DFT results

N12 run on TaTiO4 in P2/c (remark: doubtful: it includes the strain energy of another functional's geometry) finished: energy relative to the P21/c order = -12.56 meV/atom